DFT results

Within r2SCAN, RbNaTa2O6 in Fm-3m, No. 225 is found to have an E_f of -2.9 eV/atom.
Within PET-MAD-S 1.6+D3(BJ) (machine-learned potential), KCuCl2 in I-42d (remark: doubtful: it relaxed to a cell whose proportions differ from the given one's by over 8%) is found to have an E_f of -1.4 eV/atom.
Within PBEsol, YHfInGa in F-43m, No. 216 is found to have an E_f of -0.3 eV/atom.
Within r2SCAN, LiYRhAs in F-43m, No. 216 is found to have an E_f of -0.9 eV/atom.